[a collision-limit estimate on CCSD(T)//PBE0-D3(BJ)] gas-phase reaction SbCl2(SH) → SbCl2 + SH (remark: not checked against measurements): upper-bound log10 k(p→∞) at 200 °C, with k in s⁻¹ = -10.0, upper-bound log10 k(p→∞) at 300 °C, with k in s⁻¹ = -5.2, upper-bound log10 k(p→∞) at 400 °C, with k in s⁻¹ = -1.9
[a collision-limit estimate on ωB97M(2)//PBE0-D3(BJ)] gas-phase reaction Hf(NMe2)3(OiPr) → Hf(NMe2)3 + OiPr (remark: not checked against measurements): upper-bound log10 k(p→∞) at 200 °C, with k in s⁻¹ = -38.2, upper-bound log10 k(p→∞) at 300 °C, with k in s⁻¹ = -28.1, upper-bound log10 k(p→∞) at 400 °C, with k in s⁻¹ = -21.1
[a collision-limit estimate on PBE0-D3(BJ)] gas-phase reaction Mg(NEt2)2 → Mg(NEt2) + NEt2 (remark: not checked against measurements): upper-bound log10 k(p→∞) at 200 °C, with k in s⁻¹ = -11.6, upper-bound log10 k(p→∞) at 300 °C, with k in s⁻¹ = -6.1, upper-bound log10 k(p→∞) at 400 °C, with k in s⁻¹ = -2.3
[a collision-limit estimate on ωB97M(2)//PBE0-D3(BJ)] gas-phase reaction ZrCl2(OH)2 → ZrCl2(OH) + OH (remark: not checked against measurements): upper-bound log10 k(p→∞) at 200 °C, with k in s⁻¹ = -40.3, upper-bound log10 k(p→∞) at 300 °C, with k in s⁻¹ = -30.3, upper-bound log10 k(p→∞) at 400 °C, with k in s⁻¹ = -23.3